Calculated properties

Task: estimate the DFT (r2SCAN) result for Mg3Au4 (I4/mmm).
Answer: unscreened plasma energy of free electrons 7.65 eV, least unscreened plasma energy over polarisations 7.47 eV, plasmonic quality −ε1/ε2 at 633 nm 1.8, sunlight absorbed by an opaque piece 17 %, daylight through a 10 nm film 27 % and width of hyperbolic range 0.00 eV